First-principles data

Crystal	Case	Functional	Remark	Equilibrium charge state for E<sub>F</sub> = E<sub>VBM</sub> of a-InGaZn<sub>4</sub>O<sub>7</sub> [e]	Equilibrium defect charge in the n-type limit, E<sub>F</sub> = E<sub>C</sub> of amorphous InGaZn<sub>4</sub>O<sub>7</sub> [e]
F_i point defect near the interface of a-Al<sub>2</sub>O<sub>3</sub> on a-InGaZn<sub>4</sub>O<sub>7</sub>	0.3 Å from interface 1 on the a-Al<sub>2</sub>O<sub>3</sub> side, q = +3: 2 Al neighbours, q = -1: 1 Al + 1 Zn neighbours	HSE06 hybrid DFT	one site in one model; shallow levels aren't counted; includes a wider rearrangement of the stack; a charge that is stable in HSE06 wasn't tried in r2SCAN; the defect moves or rebonds away from this site; its depth differs with its charge	3	-1